According to PBEsol ΔSCF on r2SCAN geometries, the N(O)–V(O) center in bixbyite scandium sesquioxide (charge -1, atom: O with 4 Sc at 2.06 to 2.17 Å, 2.8 Å from the defect) (remark: such values missed their lab check) has an E_B(O 1s) − E_B(O 1s, perfect crystal) of -0.36 eV.